Calculated properties

Within r2SCAN+rVV10, Pt1 Sb1 Te1 (space group Pmn2₁, no. 31) is found to have an elastic tensor component C44 of 38.5 GPa, an elastic tensor component C55 of 26.9 GPa and an elastic tensor component C66 of 18.4 GPa.
Within r2SCAN, Mg3Ti2TaN6 (space group C2/m) is found to have an elastic tensor component C46 of 31.9 GPa.
Within r2SCAN, Ba2 C1 Co2 Ge2 (space group P1̄, no. 2) is found to have an elastic tensor component C24 of 5.4 GPa, an elastic tensor component C25 of 1.6 GPa, an elastic tensor component C26 of -6.5 GPa, an elastic tensor component C34 of 5.4 GPa, an elastic tensor component C35 of -1.2 GPa and an elastic tensor component C36 of 3.9 GPa.
Within r2SCAN, Ca1 Ir1 O4 (space group P2₁, no. 4) is found to have an elastic tensor component C46 of -17.4 GPa.